First-principles data

Formula  Space group  Case  Method  Volume per atom [Å³ per atom]
Al2S3  Cc  -  PET-OMat-S (machine-learned potential)  22.3
TiP (titanium phosphide)  R3m, rhombohedral  -  PET-OMat-S (machine-learned potential)  15.6
CaAu2AgZn2  P-3m1  -3% biaxial strain in the (0001) plane  HSE06  19.4
CsLiGeF6  P312  -  r2SCAN+D3(BJ)-ATM  16.5
Bi₂NiPd₈Pt  C2/m, monoclinic  -  optB86b-vdW  16.1
AuCs₂I  P4/mmm, tetragonal  -  r2SCAN+D3(BJ)  42.8
CLiSc  F4̄3m, cubic  -  PBEsol  12.2
LaYCo  Immm  -  PET-OMat-S (machine-learned potential)  26.2
CrCu₂S₄  I4̄2m, tetragonal  under 4 GPa  r2SCAN+rVV10  17.6
Pd₅Ti₃  P4/mmm, tetragonal  -1.5% isotropic strain within the (001) plane  HISS  15.0
AlGaInSb₄Y  Pm, monoclinic  -  PBEsol  33.1
ordered In₀.₅Ga₀.₂₅Al₀.₂₅N  I4̄, tetragonal  -  AM05  13.2
Cd₆SeTe₅  Pmm2, orthorhombic  -  r2SCAN  34.1
CsCl-type AlMo  -  -  PBEsol  14.9
B2NP  R3m  +0.75% biaxial strain in the (0001) plane  SevenNet-l3i5 (machine-learned potential)  8.4
BeMnO₄Zn₂  I4̄2m, tetragonal  -  CAM-B3LYP  10.7
CdCl₆K₂Sr  Fm3̄m, cubic  -  MACE-MPA-0 (machine-learned potential)  32.6
C₂Fe₂Sr  I4/mmm, tetragonal  -  r2SCAN  12.7
CoCuSi₂Sr₂  P4̄m2, tetragonal  -  SevenNet-0 (machine-learned potential)  24.0
PdAu2In4  R-3m  -  TM  21.8
Ge4Si  C2/m  -  LDA  21.3
AsCuPdSe  P4/nmm, tetragonal  -  HISS  22.0
AsGaN₃Sb₃  P3m1, trigonal  -  BEEF-vdW  20.6
LiOsPbTa  F4̄3m, cubic  -  MS0  16.1